Computed values

According to r²SCAN+rVV10 with HSE06 band edges, LaMg₂(111)/ZnCN₂(110) (remark: this method failed a lab check: a barrier's change between two metals on one substrate) has an electron barrier of 1.77 eV and a hole barrier of 3.15 eV.
At the r²SCAN with HSE06 band edges level, CdSe(101̄0) contacted by Pt (remark: this method failed a lab check: a barrier's change between two contacts on one III–V crystal; this method failed a lab check: a barrier's change between two nitrides or other such compounds on Si or Ge) shows an electron barrier of 0.150 eV and a hole barrier of 1.26 eV. Experimentally, Pt on CdSe has a Schottky barrier for electrons of 0.37 eV (298 K, vacuum-cleaved surface, photoresponse).
According to r²SCAN+rVV10 with HSE06 band edges, Re(0001)/LaAlO₃(101̄0) has an electron barrier of 1.84 eV.
According to r²SCAN+rVV10 with HSE06 band edges, Fm-3m Pb(111) on P-3m1 Ac2O3(0001) (remark: this method failed a lab check: a barrier's change between two metals on one substrate) has an electron barrier of 2.11 eV and a hole barrier of 2.77 eV.
According to r²SCAN+rVV10 with HSE06 band edges, Pnma Co2Si(001) on Pbcn BiVO4(010) (remark: this method failed a lab check: a barrier's change between two metals on one substrate) has an electron barrier of 0.760 eV and a hole barrier of 2.79 eV.
At the r²SCAN+rVV10 with HSE06 band edges level, ScPt(110)/BaSiO₃(001) (remark: this method failed a lab check: a barrier's change between two metals on one substrate) shows an electron barrier of 0.670 eV and a hole barrier of 5.79 eV.
At the r²SCAN+rVV10 with HSE06 band edges level, Re(0001)/YF₃(010) shows an electron barrier of 3.71 eV.
According to r²SCAN+rVV10 with HSE06 band edges, Fm-3m Ir2P(100) on I41/amd BaCu2O2(001) (remark: this method failed a lab check: a barrier's change between two metals on one substrate) has an electron barrier of 0.897 eV and a hole barrier of 1.69 eV.
At the r²SCAN+rVV10 with HSE06 band edges level, Zr(101̄0)/SrO(100) (remark: this method failed a lab check: a barrier's change between two metals on one substrate) shows an electron barrier of 0.504 eV and a hole barrier of 4.27 eV.
At the r²SCAN+rVV10 with HSE06 band edges level, Fe₂B(101)/TlBr(110) (remark: this method failed a lab check: a barrier's change between two metals on one substrate) shows an electron barrier of -0.0199 eV and a hole barrier of 1.87 eV.
At the r²SCAN+rVV10 with HSE06 band edges level, Ag(100)/Ba₄Sb₂O(001) (remark: this method failed a lab check: a barrier's change between two metals on one substrate) shows an electron barrier of -0.00144 eV and a hole barrier of 0.957 eV.
According to r²SCAN with HSE06 band edges, NiSi2 on ZnS(001) (remark: this method failed a lab check: a barrier's change between two contacts on one III–V crystal; this method failed a lab check: a barrier's change between two nitrides or other such compounds on Si or Ge) has an electron barrier of 1.56 eV and a hole barrier of 1.80 eV.
At the r²SCAN+rVV10 with HSE06 band edges level, TaNi₂(110)/hexagonal ZnS(0001)A [4H polytype] (remark: this method failed a lab check: a barrier's change between two metals on one substrate) shows an electron barrier of 1.88 eV and a hole barrier of 1.56 eV.
According to r²SCAN+rVV10 with HSE06 band edges, Ta(110)/ScAuSn(110) (remark: this method failed a lab check: a barrier's change between two metals on one substrate) has an electron barrier of 0.239 eV and a hole barrier of -0.0835 eV.
At the r²SCAN+rVV10 with HSE06 band edges level, Pd(100)/SrS(100) (remark: this method failed a lab check: a barrier's change between two metals on one substrate) shows an electron barrier of 1.19 eV and a hole barrier of 2.23 eV.
According to r²SCAN+rVV10 with HSE06 band edges, NiAl(110)/LaAlO₃(101̄4) has an electron barrier of 1.46 eV.